Compound & Space group & System & Theory & Remark & Result \\
\hline
ordered Mg$_{0.5}$Hg$_{0.5}$Te & I-42d, no. 122 & (110)-oriented surface, 6.8 Å thick film & r2SCAN meta-GGA & - & VBM depth below vacuum 5.53 eV \\
SnZrHf & P31m, no. 157 & $\mathrm{Ti_{Hf}}$, site fraction 1/9 & SOGGA & - & ΔE$_{sub}$ -0.04 eV \\
SrGe$_2$ & R-3m, no. 166 & (11-20)-oriented surface, 4.1 Å thick film & DFT-LDA & - & work function Φ 3.45 eV \\
AlPtCoTi & R3m, no. 160 & $\mathrm{Nb_{Ti}}$, site fraction 1/8 & HSE06 hybrid DFT & doubtful: it includes the strain energy of another functional's geometry & ΔE$_{sub}$ 1.30 eV \\